First-principles data

Compound  Space group  Case  Method  Remark  Result
Zr6CuSi2  P-62m  -  optB88-vdW  -  formation energy -0.5 eV per atom
NaAgPtH6  P312  -  SevenNet-0 (machine-learned potential)  -  formation energy -0.2 eV per atom
MAX-phase Ti2CGe  -  -  PBEsol  -  volume 13 Å³ per atom
LuAlSi2  P-3m1  -  MS2  doubtful: it includes the strain energy of another functional's geometry  formation energy -0.3 eV per atom
Li3Ga  Fm-3m  -  HSE06  -  density of states within about 0.2 eV of the Fermi level 0.341 states/eV per atom; mean Fermi velocity 9.504 10⁵ m/s
orthorhombic LaGaO3  Pnma  +2.4% shear strain between [100] and [010]  r2SCAN  -  mean electronic relative permittivity 4.644; long-wavelength refractive index (mean over directions) 2.155
Ti2MoNbRu4  P4/mmm  -  PBEsol  without LO-TO splitting  highest zone-center phonon frequency 271 cm⁻¹
Mg6IrRh2Cu3  C2/m  P = 12 GPa  rMS-RPBEl  -  volume 14 Å³ per atom
Cu2CoHfSe4  I-42m  -  SCAN+rVV10  -  largest spin moment on one atom 2.295 μB
CdHgSTe  Pm  -  r2SCAN  -  mean distance from S to its 4 nearest neighbours 2.603 Å
Cd4SeTe3  Pmm2  -  r2SCAN+D4  -  volume 33 Å³ per atom
half-Heusler TiPtGe  F-43m  +2% uniaxial strain along [001], other dimensions held  PBEsol  -  energy relative to the unstrained cell 4.142 meV/atom; uniaxial stress, positive in tension 4.257 GPa
FeO2  P4_2nm  +1.6% axial strain in the [100] direction  MACE-MPA-0+D3(BJ) (machine-learned potential)  -  highest zone-centre vibration of the computed cell 476.9 cm⁻¹; energy relative to the unstrained cell 0.071 meV/atom; uniaxial stress, positive in tension 0.394 GPa
Al2B6N5P3  P3m1  -3% (0001) biaxial strain  PBEsol  -  energy relative to the unstrained cell 25.88 meV/atom; mean in-plane stress, positive in tension -15.19 GPa
LiGaSeS  I2_12_12_1  -  r2SCAN  -  formation energy -1.1 eV per atom
In3AlN4  Pm  -  CHGNet 0.3.0 (machine-learned potential)  without LO-TO splitting  highest zone-center phonon frequency 602 cm⁻¹